Calculated properties

Compound  Symmetry  Functional  Mean distance from the Cu site to its 2 nearest neighbours [Å]
Sn2CuO2Cl2  C2/m  r2SCAN+rVV10  1.918
Cu₂N₂C₂SO  Pm  rVV10  1.877
K₃RbCu₂Sb₂  Pm  DFT (PBEsol)  2.488